Computed values

ScRhCu4 in No. 216, neutral Sc-on-Rh antisite defect, 24-atom cell, chemical potentials of the pure elements / WC (remark: doubtful: it includes the strain energy of another functional's geometry) / ΔEf 0.0 eV
(110) GdPtSi surface in No. 109, slab thickness = 11.6 Å / PBEsol / density of states N(E) averaged over approximately EF ± 0.2 eV 0.649 states/eV per atom / spin polarisation of the electronic states near the Fermi level -4.28 % / maximum atom-resolved spin moment 6.997 Bohr magnetons